Computed values

With transition-state theory on optB88-vdW//r²SCAN+rVV10, we obtain for the reaction HfI4 → HfI3* + I* at a full inhibitor layer of pyridine (bound by pyridine → C5H4N* + ½ H2; 4.7 per nm²) on clean (110) surface of tungsten (at a gas pressure of 10 Pa, in a 1.48 nm² simulation cell) (remark: not checked against measurements; from a constrained structure, not a true saddle; the inhibitors move aside, over an unknown barrier; the product can fall back, so it assumes a further step that takes 1 s; with estimated vibrations) a log10 of the net rate per site in s⁻¹ at 150 °C, for this reaction in the absence of competing ones of -17.2, a log10 of the net rate per site in s⁻¹ at 250 °C, for this reaction in the absence of competing ones of -16.6 and a log10 of the net rate per site in s⁻¹ at 350 °C, for this reaction in the absence of competing ones of -16.3.

With transition-state theory on r²SCAN+rVV10, we obtain for the reaction Mo(CO)6 → Mo(CO)5* + CO at a full inhibitor layer of trimethoxy(phenyl)silane (bound by SiPh(OMe)3 + H* → SiC8H11O2* + CH4O; 2.1 per nm²), less one molecule per cell, on amorphous SiO2 surface bearing 4.1 OH groups per nm² (at a gas pressure of 10 Pa, in a 1.45 nm² simulation cell) (remark: not checked against measurements; one patch of a glass that a learned potential made; the reference layer relaxed to a lower form; the slab has a lower form; with estimated vibrations) a log10 of the net rate per site in s⁻¹ at 150 °C, for this reaction in the absence of competing ones of -7.4, a log10 of the net rate per site in s⁻¹ at 250 °C, for this reaction in the absence of competing ones of -6.0 and a log10 of the net rate per site in s⁻¹ at 350 °C, for this reaction in the absence of competing ones of -5.1.

With transition-state theory on rev-vdW-DF2//r²SCAN+rVV10, we obtain for the reaction Hf(NMe2)4 → Hf(NMe2)3* + NMe2* (Hf(NMe2)4 = tetrakis(dimethylamido)hafnium) at a full inhibitor layer of 2,2,6,6-tetramethyl-3,5-heptanedione (enol) (bound by Hthd → C11H19O2* + ½ H2; 1.9 per nm²) on clean (0001) surface of ruthenium (at a gas pressure of 10 Pa, in a 1.57 nm² simulation cell) (remark: not checked against measurements; from a constrained structure, not a true saddle; the final products' energy is unknown; with estimated vibrations) a log10 of the net rate per site in s⁻¹ at 150 °C, for this reaction in the absence of competing ones of -60.8, a log10 of the net rate per site in s⁻¹ at 250 °C, for this reaction in the absence of competing ones of -50.4 and a log10 of the net rate per site in s⁻¹ at 350 °C, for this reaction in the absence of competing ones of -43.4.

Calculations on the reaction [C4H9S]* + Hf(MeCp)2Me(OMe) → Me* + [C4H9S]Hf(MeCp)2(OMe) (Hf(MeCp)2Me(OMe) = methoxo(methyl)bis(methylcyclopentadienyl)hafnium) at a full inhibitor layer of butanethiol (bound by BuSH + OH* → C4H9S* + H2O; 3.3 per nm²), less one molecule per cell, on amorphous HfO2 surface bearing 6.7 OH groups per nm² (at a gas pressure of 10 Pa, in a 1.19 nm² simulation cell) with transition-state theory on optB88-vdW//r²SCAN+rVV10 (remark: not checked against measurements; one patch of a glass that a learned potential made; with estimated vibrations) yield a log10 of the net rate per site in s⁻¹ at 150 °C, for this reaction in the absence of competing ones of -14.7, a log10 of the net rate per site in s⁻¹ at 250 °C, for this reaction in the absence of competing ones of -11.2 and a log10 of the net rate per site in s⁻¹ at 350 °C, for this reaction in the absence of competing ones of -8.8.

Calculations on the reaction Ru(C6H6)(chd) → Ru(C6H6)* + chd (Ru(C6H6)(chd) = (benzene)(1,3-cyclohexadiene)ruthenium) at a full inhibitor layer of acetic acid (bound by AcOH + NH2* → C2H3O2* + NH3; 4.3 per nm²) on amorphous Si3N4 with 4.3 NH2 and 4.3 NH per nm² (1.16 nm² cell, gas at 10 Pa) with transition-state theory on r²SCAN+rVV10 (remark: not checked against measurements; from a constrained structure, not a true saddle; its edge-sharing tetrahedra may be unusually reactive; one patch of a glass that a learned potential made; the constraint may raise the top; the slab has a lower form; the true top may be higher; with estimated vibrations) yield a log10 of the net rate per site in s⁻¹ at 150 °C, for this reaction in the absence of competing ones of -37.6, a log10 of the net rate per site in s⁻¹ at 250 °C, for this reaction in the absence of competing ones of -30.6 and a log10 of the net rate per site in s⁻¹ at 350 °C, for this reaction in the absence of competing ones of -25.8.

Calculations on the reaction OH* + Hthd → thd* + H2O (Hthd = 2,2,6,6-tetramethyl-3,5-heptanedione (enol)) on amorphous Al2O3 surface bearing 7.2 OH groups per nm² (at a gas pressure of 10 Pa, in a 2.22 nm² simulation cell) with transition-state theory on ωB97M-V//r²SCAN+rVV10 (remark: r2SCAN+rVV10 missed its lab check on sticking probabilities; one patch of a glass that a learned potential made; the slab has a lower form) yield a log10 of the net rate per site in s⁻¹ at 150 °C, for this reaction in the absence of competing ones of 4.2, a log10 of the net rate per site in s⁻¹ at 250 °C, for this reaction in the absence of competing ones of 4.2, a log10 of the net rate per site in s⁻¹ at 350 °C, for this reaction in the absence of competing ones of 4.0 and a log10 of the net rate per site in s⁻¹ at 450 °C, for this reaction in the absence of competing ones of 3.5.

With transition-state theory on rev-vdW-DF2//r²SCAN+rVV10, we obtain for the reaction SiMe3(NMe2) → SiMe3* + NMe2* (SiMe3(NMe2) = (dimethylamino)trimethylsilane) on pristine TiN(100) (at a gas pressure of 10 Pa, in a 1.16 nm² simulation cell) (remark: this method missed its lab check on sticking probabilities; the product can fall back, so it assumes a further step that takes 1 s; with estimated vibrations) a log10 of the net rate per site in s⁻¹ at 150 °C, for this reaction in the absence of competing ones of -12.8, a log10 of the net rate per site in s⁻¹ at 250 °C, for this reaction in the absence of competing ones of -13.5, a log10 of the net rate per site in s⁻¹ at 350 °C, for this reaction in the absence of competing ones of -13.9 and a log10 of the net rate per site in s⁻¹ at 450 °C, for this reaction in the absence of competing ones of -14.2.